Simulation summary

TiMnSi2 [Pmn21] was studied in PBEsol, where its a-axis length equals 3.758 angstrom, its cell parameter along the b axis equals 5.772 angstrom, its unit-cell parameter c equals 4.735 angstrom, its volumetric mass density equals 5.141 g cm⁻³, its ⟨dNN⟩ equals 2.398 angstrom and its minimum nearest-neighbour distance equals 2.361 angstrom.
Within PBEsol, the W(Zr) defect in ZrAgCu4 [F-43m] (substitution level 1/4) is found to have an a-axis length of 6.864 angstrom, an average bond length at the dopant site (16 nearest neighbors) of 2.842 angstrom and a relative change in mean atomic volume of -1.737 %.